Simulation summary

According to HISS, one added water molecule (whole or as two hydroxyls) in amorphous In-Ga oxide (In:Ga = 3:1) (at a site beside a void where it rests at charge 0 as two hydroxyls, with O bonded to In at 2.15 Å, In at 2.24 Å, In at 2.39 Å, and O bonded to In at 2.24 Å, In at 2.27 Å) (remark: a learned potential made the glass; not checked against measurements, and a related check on crystals missed; one site in one model) has an energy of the dissociated state (two OH groups) relative to the molecular state of -0.16 eV.
According to a collision-limit estimate on PBE0-D3(BJ) with Lindemann falloff, the gas-phase reaction BH2OH → BH2O + H (remark: not checked against measurements) has a log k upper limit (base 10, k in s⁻¹) at 300 °C and 100 Pa N₂ of -22.7.
At the ωB97M-V/SMD//B3LYP-D4 level, the aqueous cleavage of the Si-Si bond of SiH2(OH)-SiH2BH3⁻ (a cluster model of boron-doped silicon) by HF2⁻ (3 further explicit waters, etchant at 1 mol/L, associative path) (remark: this method missed its lab check; the change with temperature is unreliable; continuum solvation is poor at so high a charge) shows an activation free energy at 80 °C (largest rise from the reactants or any earlier minimum) of 144.4 kJ/mol and a log10(k_Eyring/s⁻¹) per bond at 80 °C with 1 mol/L etchant of -8.5.
According to harmonic transition-state theory on RPBE//rev-vdW-DF2, the reaction Rh(C2H4)2(Cp)* → Rh(C2H4)2* + (Cp)* on Rh(111) (remark: the path may rise further; only an estimate, as no saddle converged) has a log10 k_b (s⁻¹ per site, unit coverages) at 300 °C of -1.7 and a log10 of the probability of reaction per surface impingement from the gas at 300 °C of -10.3.
At the r²SCAN+rVV10 level, Cu on Hf's site in free-standing monolayer 1T-HfS2 (remark: a lower bound, as the guest's own compounds aren't counted; not checked against measurements) shows an E^f(q = 0) at the Hf-rich limit, Cu chemical potential set by bulk fcc Cu of 7.06 eV and an E^f(q = 0) at the S-rich limit, Cu chemical potential set by bulk fcc Cu of 1.86 eV.
At the rev-vdW-DF2 level, an antiparallel bilayer of SnS2 in AbC AcB stacking (under a vertical pressure of 8 GPa, sites lettered from the bottom, anions in capitals) (remark: not checked against measurements; sensitive to the choice of valence shells) shows a vertical separation between the closest atomic planes of neighboring layers of 2.297 Å.
At the r²SCAN+rVV10 level, Si2Cl6 adsorbed on Ge(100)-(2×1), with one Cl on each dimer atom (coverage 0.78 per nm², intact) shows a nearest nonbonded approach of adsorbate Cl to surface Cl of 3.58 Å, a largest change in d(Si–Si) from the free to the adsorbed molecule of 0.033 Å and a largest Δr(Si–Cl) upon adsorption of 0.005 Å.
According to DFT-LDA, MgO in the rock-salt structure with Be occupying 4 of the 16 Mg sites in the cell (one quasi-random cell, (111) film clamped to the lattice of VN, space group P1, pseudocubic axes a ≤ b ≤ c, single domain at 0 K and fixed strain) (remark: not checked against measurements; for one orientation of the dopants; r2SCAN+rVV10 missed a lab check of how strain shifts anatase's soft mode; r2SCAN+rVV10 misses the rise in permittivity seen in real (Be,Mg)O films) has an induced OOP polarization at 1 MV/cm (dielectrically softer sense) of 0.83 μC/cm2 and a volumetric energy storage density (ESD) at 1 MV/cm across the film thickness in the softer bias polarity of 0.42 J/cm³.